DFT results

With LDA, we obtain for tetragonal In2NiCu (P4/mmm) a formation energy of -0.01 eV/atom.

With AM05, we obtain for BaSiSe3 (C2/m) (remark: doubtful: it includes the strain energy of another functional's geometry) a formation energy of -1.13 eV/atom.

With LDA, we obtain for hexagonal Ni6InSb (P-6m2) a formation energy of -0.18 eV/atom.

Calculations on cubic PdSnSb (F-43m) with PBEsol yield a formation energy of -0.35 eV/atom.

With PET-OMat-S (machine-learned potential), we obtain for GaSi2Ge (R3m) a formation energy of 0.35 eV/atom.

Calculations on monoclinic Mg4CdZnO6 (P2/m) with r2SCAN yield a formation energy of -2.40 eV/atom.

Calculations on monoclinic AlInGaBAs4 (Pm) with r2SCAN yield a formation energy of -0.24 eV/atom.

Calculations on In3Al3As5Sb (Cm) with LDA (remark: doubtful: it includes the strain energy of another functional's geometry) yield a formation energy of -0.28 eV/atom.

With rev-vdW-DF2, we obtain for trigonal ZrSn3S4Se4 (P3m1) (remark: doubtful: it includes the strain energy of another functional's geometry) a formation energy of -0.66 eV/atom.

With RPA@r2SCAN, we obtain for cubic CsPN2 (Fd-3m) a formation energy of -0.42 eV/atom.

With PET-OMAD-S (machine-learned potential), we obtain for Y2CuAgSn (Amm2) a formation energy of -0.50 eV/atom.

Calculations on cubic CrFe4Pt (F-43m) with mBEEF yield a formation energy of 0.09 eV/atom.

Calculations on Al3GaP2As2 (Pmm2) with SCAN (remark: doubtful: it includes the strain energy of another functional's geometry) yield a formation energy of -0.61 eV/atom.

Calculations on Mg2AlGa3O8 (R-3m) with HSE06 yield a formation energy of -2.45 eV/atom.

With r2SCAN, we obtain for monoclinic Li6YLuP4 (C2/m) a formation energy of -1.15 eV/atom.

Calculations on triclinic KAgZnSeS (P-1) with PET-MAD-S 1.6 (machine-learned potential) yield a formation energy of -0.87 eV/atom.